Calculated properties

Crystal, Space group, Method, Remark, Result
MgMnS2, No. 166, DFT-r2SCAN, -, theoretical lowest direct bandgap 2.19 eV
SbCl3, No. 217, DFT-HSE06, -, theoretical lowest direct bandgap 4.35 eV
Cs2CuAuBr6, No. 139, HSEsol, -, theoretical lowest direct bandgap 0.42 eV; mass density 5.30 g/cm^3; formation energy ΔEcp relative to the most competing phases 44 meV atom⁻¹
BaTiF6, R-3m, r2SCAN+U, -, theoretical lowest direct bandgap 5.26 eV
half-Heusler LuPdSb, F-43m, DFT-HSE06, -, theoretical lowest direct bandgap 1.09 eV; mass density 9.79 g/cm^3
HoAgSe2, No. 10, DFT-HSE06, 4f levels left out, theoretical lowest direct bandgap 2.44 eV
K4ScCr2F12, No. 74, r2SCAN+U, -, theoretical lowest direct bandgap 2.10 eV
K5Co2Fe3O10, I-42d, r2SCAN+U, -, theoretical lowest direct bandgap 1.49 eV
BaCa2Br6, No. 14, DFT-HSE06, -, theoretical lowest direct bandgap 5.50 eV
Ba2HfO4, I4/mmm, DFT-HSE06, -, theoretical lowest direct bandgap 5.07 eV; mass density 7.36 g/cm^3; formation energy ΔEcp relative to the most competing phases -11 meV atom⁻¹
molysite (FeCl3), -, r2SCAN+U+rVV10, -, theoretical lowest direct bandgap 2.22 eV
Sr3(SO4)2(TeO3), No. 1, DFT-HSE06, -, theoretical lowest direct bandgap 6.11 eV